Crystal & Space group & Case & Functional & Remark & Result \\
\hline
ordered GaSe$_{0.5}$S$_{0.5}$ & P2/m & uniaxially strained by -1% along [010] & PBEsol & doubtful & electron effective mass m* 0.36 m0 \\
BaK$_{2}$GeSSe$_{3}$ & P1 & - & HSE06 & - & formation enthalpy -1.29 eV atom⁻¹ \\
IrCo2Ni2Si10 & R3m & - & MACE-MPA-0 (machine-learned potential) & - & formation enthalpy -0.44 eV atom⁻¹ \\
Cu2ZnVS4 & I-42m & - & PET-OMat-S (machine-learned potential) & - & lowest optical phonon frequency at Γ (imaginary shown as negative) 73.10 cm^-1 \\
InTaO$_{4}$ & Cmcm & - & optB88-vdW & - & electron effective mass m* 0.61 m0 \\
PbTi$_{3}$O$_{7}$ & P2$_{1}$/m & uniaxially strained by -2% along [100] & GFN1-xTB (tight binding) & - & E$_{strained}$ − E$_{unstrained}$ 2.223 meV per atom; uniaxial stress (tension positive) -3.362 GPa \\
CaGe$_{4}$O$_{9}$ & C2 & biaxially strained by +0.5% in the (010) plane & MACE-MPA-0 (machine-learned potential) & - & average volume per atom 12.7 Å³ per atom \\
Pt$_{3}$Zn$_{4}$ & R-3m & - & HSE06 & - & average volume per atom 15.6 Å³ per atom \\